Task: estimate the r²SCAN with HSE06 band edges result for a Ti-site vacancy (V<sub>Ti</sub>) in Ca<sub>4</sub>TiN<sub>4</sub> in P-1.
Answer: (−1/−2) double acceptor level above the valence band 1.79 eV, (−1/−2) double acceptor level below the conduction band 0.70 eV, (−2/−4) transition level above the valence band 2.46 eV and (−2/−4) transition level below the conduction band 0.02 eV

Q: What does r²SCAN with HSE06 band edges give for an Al-for-Mg substitution (Al<sub>Mg</sub>) in inverse spinel magnesium gallate in P4<sub>1</sub>22 (under the most favorable growth conditions for the defect) (remark: further charges may be stable)?
A: The midgap formation energy is -1.33 eV.

Task: estimate the DFT-r2SCAN result for Y migration by the vacancy mechanism in SnO2 (rutile, on Sn's site, paired with a vacancy of Sn, charge -5) (remark: r2SCAN's barrier changed by -0.40 eV from the smaller supercell to the larger, so it may not be converged in the cell's size; The guest and the vacancy have formal charges of one sign, so they may repel, and be kept together only by the definition; this method missed its lab check).
Answer: three-dimensional diffusion barrier 2.52 eV

Task: estimate the r²SCAN+rVV10 result for K<sub>2</sub>CdSb(SH)S<sub>3</sub> (010) in P-1 (outermost layer K, subsurface K and S).
Answer: surface energy 0.27 J/m^2

Q: What does r²SCAN with HSE06 band edges give for an Al-for-Si substitution (Al<sub>Si</sub>) in Li<sub>2</sub>MgSi in P-43m?
A: The (0/−1) acceptor level above the valence band is 0.01 eV and the (0/−1) acceptor level below the conduction band is 0.49 eV.

Task: estimate the DFT-r2SCAN result for Sr<sub>2</sub>Ni<sub>4</sub>InSb<sub>3</sub> (100) in P-4m2 (outermost layer SrNi<sub>2</sub>InSb, subsurface SrNi<sub>2</sub>Sb<sub>2</sub>).
Answer: workfunction 3.87 eV

Task: estimate the DFT-HSE06 result for a Mg-for-Na substitution (Mg<sub>Na</sub>) in KNaS in Pnma.
Answer: (+1/0) donor level above the valence band 3.54 eV and (+1/0) donor level below the conduction band 0.07 eV

Q: What does DFT-HSE06 give for the C-Ge pair (C<sub>N</sub>–Ge<sub>Al</sub>) in wurtzite aluminum nitride?
A: The M<sub>tot</sub> (q = +1) is 1 μ_B, the M<sub>tot</sub> (q = 0) is 0 μ_B and the M<sub>tot</sub> (q = -2) is 0 μ_B.

Q: What does DFT-r2SCAN give for a neutral Al-site vacancy (v<sub>Al</sub>) in A15 V<sub>3</sub>Al (under aluminum-rich conditions) (remark: ends as V on Al's site beside a vacancy of V)?
A: The unrelaxed formation energy E<sub>f</sub> is 3.76 eV and the change in total magnetic moment is 0.1 μ_B.

Q: What does DFT-r2SCAN give for the (001) surface of BaMg3Ge2 in C2/m (ending in Mg over Ge and, on the other side, ending in Mg over Ba)?
A: The avg. surface energy γ<sub>s</sub> is 0.83 J/m^2 and the mean direction-averaged surface stress (tensile positive) is 0.8 N/m.

Task: estimate the r²SCAN+U result for titanium borate (10-1) in C2/c (outermost layer O, subsurface TiBO, from the bulk band edges).
Answer: E<sub>vac</sub> − E<sub>VBM</sub> 4.97 eV

Q: What does DFT-HSE06 give for CuInSeS (11-1) in Cc (outermost layer Cu, subsurface Se, from the bulk band edges)?
A: The CBM depth below vacuum is 4.77 eV.